Calculated properties

| formula | space group | method | remark | result |
|---|---|---|---|---|
| MgLu2SiO6 | R-3 | HSE | doubtful | hole effective mass mh* harmonically averaged over directions 0.938 m_e |
| scandium barium tantalum oxide ScBa2TaO6 | Amm2, No. 38 | r²SCAN | doubtful | hole effective mass mh* harmonically averaged over directions 1.676 m_e |
| Fr2NaGaCl5F | I4mm, No. 107 | r²SCAN | - | hole effective mass mh* harmonically averaged over directions 1.482 m_e; largest normal-mode wavenumber at the simulation cell's Brillouin-zone center 452.3 cm-1 |
| BiGaSb2S6 | R3m | r2SCAN+D3(BJ) | - | hole effective mass mh* harmonically averaged over directions 0.876 m_e |
| Ba2YSbO6 | R-3, No. 148 | WC | doubtful | hole effective mass mh* harmonically averaged over directions 1.341 m_e |
| ordered SrSe2.5S0.5 | P1, No. 1 | mTASK | - | hole effective mass mh* harmonically averaged over directions 0.645 m_e |
| Ga2Al4P5As | P3m1 | mTASK | - | hole effective mass mh* harmonically averaged over directions 0.405 m_e |
| lithium gallium telluride LiGaTe2 | P-4m2, No. 115 | PBEsol+SOC | - | hole effective mass mh* harmonically averaged over directions 0.189 m_e |
| cesium silver arsenide Cs2AgAs | Cmcm, No. 63 | r²SCAN | - | hole effective mass mh* harmonically averaged over directions 1.246 m_e |
| Na2ZnGeS3Te | Cm, No. 8 | GGA-PBEsol | - | hole effective mass mh* harmonically averaged over directions 0.802 m_e |
| InGaB3P5 | Cm | r2SCAN+SOC | - | hole effective mass mh* harmonically averaged over directions 0.330 m_e |
| SnPb3S2Se2 | Cm, No. 8 | AK13 | doubtful | hole effective mass mh* harmonically averaged over directions 0.218 m_e |
| BeZn4STe4 | I-4, No. 82 | r²SCAN | - | hole effective mass mh* harmonically averaged over directions 0.292 m_e |
| scandium indium aluminum nitride Sc2InAlN4 | Cm, No. 8 | GGA-PBEsol | - | hole effective mass mh* harmonically averaged over directions 0.529 m_e; G_VRH 133.7 GPa; E_VRH 330.6 GPa; ν (Hill average) 0.236; speed of sound (longitudinal, polycrystalline) 8.371 km/s |
| Cs2CaICl3 | Immm, No. 71 | LDA | doubtful | hole effective mass mh* harmonically averaged over directions 1.549 m_e |
| BaPbHf2O6 | Cm | LDA | doubtful | hole effective mass mh* harmonically averaged over directions 3.974 m_e |